Formula & Space group & Case & Method & Result \\
\hline
Br5SbSr4 & Immm & 121Sb Mössbauer spectrum & r2SCAN+rVV10 & Sb IS vs. InSb 1.67 mm/s; quadrupole coupling eQV_zz at the Sb site -3.11 mm/s; EFG tensor eigenvalue Vzz for Sb 7.09 ×10²¹ V/m²; EFG asymmetry parameter η at the Sb site 0.43 \\
rubidium sodium neptunium oxide (Rb4NaNp3O12) & I4/mmm & - & r2SCAN+U & average net Bader charge per Rb atom 0.86 e; average net Bader charge per Na atom 0.90 e; average net Bader charge per Np atom 2.86 e; average net Bader charge per O atom -1.08 e \\
lutetium yttrium oxide (Lu3Y5O12) & P1 & - & r2SCAN & O 2p electron count per atom (filled states) 4.9; centre of gravity of the occupied O 2p states with respect to the top of the valence band -1.71 eV \\
BaAlV2O8 & P-3m1 & - & r2SCAN & saturation magnetisation μ_0M_s 0.065 T; spin polarization at the Fermi level -99 % \\
Ti-Ga compound Ti7Ga3 & C2/m & - & r2SCAN & Ti 3d electron count per atom (filled states) 2.9; band center ε_3d − EF of occupied Ti states -1.32 eV; Ga 4s electron count per atom (filled states) 1.2; band center ε_4s − EF of occupied Ga states -6.82 eV; Ga 4p electron count per atom (filled states) 2.7; band center ε_4p − EF of occupied Ga states -2.51 eV \\
P2TeO6F2 & P-3 & - & r2SCAN+rVV10 shifted to the HSE06 gap & long-wavelength index of refraction 1.77; high-frequency dielectric constant 3.12; index of refraction at 589 nm 1.81; birefringence in the long-wavelength limit 0.060; 589 nm birefringence 0.067; V-number 27 \\
V-Pd-Pt compound VPdPt & Imm2 & - & r2SCAN & cell volume per atom 14.5 Å^3/atom \\
In2SnS & I-42d & - & r2SCAN+rVV10 & Pugh's ductility index (B/G) 2.63; compressional wave velocity 3.66 km/s; shear sound velocity 1.84 km/s; mean sound velocity vm 2.06 km/s; Debye temperature 196 K; κph,min 0.42 W/(m K) \\
calcium gold nitride (Ca8Au2N3) & C2/m & - & r2SCAN & colour parameter L* 50; CIELAB red-green coordinate a* 1; colour coordinate b* -15; chroma (C*ab) 15 \\
AgZn3 & P-6m2 & - & r2SCAN & spectral position of the reflectivity minimum 490 nm; dip reflectivity R_dip 71 % \\
gallium aluminum sulfide (GaAlS3) & Pnma & - & r2SCAN + spin-orbit coupling & SOC-induced valence-band spin splitting 0.00 meV; valence-band spin-splitting coefficient α 0.00 eV Å; conduction band spin-splitting energy 0.00 meV; CB spin-splitting coefficient α 0.00 eV Å \\
rubidium nickel plutonium bromide (RbNiPuBr6) & P-31c & - & r2SCAN+U & average net Bader charge per Rb atom 0.88 e; average net Bader charge per Ni atom 1.06 e; average net Bader charge per Pu atom 1.96 e; average net Bader charge per Br atom -0.65 e \\